Calculated properties

We ran HSE06 with spin-orbit coupling where it matters on KYO2 (P6_3/mmc, no. 194) (carriers: electrons) and found that its conduction-band effective mass is 0.61 m_e.
We ran r2SCAN+rVV10 on K2Hg3Se4 (Ibam, no. 72) and found that its conduction-band effective mass is 0.22 m_e.
We ran DFT (r2SCAN) on Al2O3 (Cmc2_1, no. 36) and found that its conduction-band effective mass is 0.46 m_e.
We ran r2SCAN+D4 on Hg4As2ICl (Pmma, no. 51) and found that its conduction-band effective mass is 0.13 m_e.